DFT results

1. ScH3 (R-3c): hybrid DFT (HSE06) theoretical Eg^dir 2.01 eV
2. hexagonal W2NbCsSe6 (P-62m): hybrid DFT (HSE06) theoretical Eg^dir 1.58 eV
3. cubic WPb3N4 (I-43m): hybrid DFT (HSE06) theoretical Eg^dir 1.87 eV
4. orthorhombic Y2TeSe2 (Immm): HSE06+D3 theoretical Eg^dir 2.45 eV, ρ_calc 5.10 g/cm3, energy relative to the most stable decomposition products 80 meV/atom